Computed values

* GdZnSn2 (P4/nmm): PBEsol enthalpy of formation -0.54 eV per atom
* Sc4CBiPb (Cmcm): r2SCAN+rVV10+SOC (remark: doubtful: it includes the strain energy of another functional's geometry) enthalpy of formation -0.85 eV per atom
* PbCdSn2S4 (C2/m): PET-MAD-S 1.6 (machine-learned potential) enthalpy of formation -0.57 eV per atom
* CaSn2S4 (Ama2): r²SCAN enthalpy of formation -1.00 eV per atom
* Ba4Rh2AuZn (P-6m2): r²SCAN enthalpy of formation -0.39 eV per atom
* Sr2Ca2MgCdP4 (Cm): PBEsol enthalpy of formation -1.03 eV per atom
* Pb4Zn3SnSe4Te4 (C2/m): r²SCAN enthalpy of formation -0.40 eV per atom
* Ti6CuGa2 (P-62m): HSE06 enthalpy of formation -0.25 eV per atom
* tantalum monoboride (Cmcm): PET-OMat-S (machine-learned potential) enthalpy of formation -0.81 eV per atom
* Mg2Ge2SeS2Te3 (Cm): PBEsol enthalpy of formation -0.36 eV per atom
* Mg2SiSe4 (Fd-3m): WC (remark: doubtful: it includes the strain energy of another functional's geometry) enthalpy of formation -0.79 eV per atom
* TiNbRu3Al (Amm2): PBEsol enthalpy of formation -0.62 eV per atom
* VTeSe4 (C2/m): HSE06+D3(BJ) (remark: doubtful: it includes the strain energy of another functional's geometry) enthalpy of formation -0.36 eV per atom
* YMoN3 (P21/m): PBEsol enthalpy of formation -1.00 eV per atom
* Zn3CdSn4As6Sb2 (P1): PBEsol+D3 (remark: doubtful: it includes the strain energy of another functional's geometry) enthalpy of formation -0.03 eV per atom
* Fr3KBr2Cl2 (Cmmm): LAK enthalpy of formation -2.12 eV per atom
* Al3B3As4Sb2 (P3m1): r²SCAN enthalpy of formation 0.03 eV per atom
* HfWN2 (P-6): BEEF-vdW enthalpy of formation -0.93 eV per atom
* YScC3N6 (Cm): OFR2 enthalpy of formation -0.84 eV per atom
* Sc2AlNbO7 (Cm): SevenNet-l3i5 (machine-learned potential) enthalpy of formation -3.09 eV per atom
* CrRh (Cmmm): mBEEF (remark: doubtful: it includes the strain energy of another functional's geometry) enthalpy of formation 0.08 eV per atom
* Ru4Ir5Co3 (P3m1): AM05 (remark: doubtful: it includes the strain energy of another functional's geometry) enthalpy of formation 0.08 eV per atom
* Ru6Pt (R-3m): PBEsol enthalpy of formation 0.09 eV per atom
* Ga2SiS (I-42d): r²SCAN enthalpy of formation -0.34 eV per atom